[PBEsol on rescaled r2SCAN geometries] Re (P63/mmc), free-standing 1.05 nm thick (10-11) film, 10 atomic layers, both faces Re-terminated and cut 0.35 Å above the next layer, 300 K, current along [11-2-3] (remark: not checked against measurements): ballistic conductance per width G/W at -0.2 eV relative to the Fermi level = 11.8 G₀/nm, ballistic conductance per width G/W at -0.1 eV relative to the Fermi level = 10.7 G₀/nm, ballistic conductance per width G/W at +0.1 eV relative to the Fermi level = 8.92 G₀/nm, ballistic conductance per width G/W at +0.2 eV relative to the Fermi level = 11.3 G₀/nm